crystal & space group & system & method & magnetization M [μB/atom] \\
\hline
Co1 Fe2 Pd1 & P4/mmm, no. 123 & +1.6% strain applied along the [100] axis & RPBE & 2.0 \\
Co3 Fe2 Pt3 & P$\bar{4}$m2, no. 115 & in the Fe$_{2}$Co$_{3}$Ni$_{3}$ lattice & DFT-PBE & 1.2 \\
Eu2NbC2 & P42/mnm & - & PBE+U & 3.0 \\
Ba3 Eu2 Hg5 Sn1 & P$\bar{6}$m2, no. 187 & - & PBE+U & 1.4 \\